Computed values

Li$_{10}$PNCl$_4$ (Pm); PBE; mixing enthalpy with respect to P2/m Li$_5$NCl$_2$ and P2/m Li$_5$PCl$_2$: 13.44 meV/atom